formula; symmetry; case; functional; volume per atom [A^3/atom]
Pd8Te; I4/mmm; uniaxially strained by +1.5% along [110]; MACE-MPA-0 (machine-learned potential); 16.0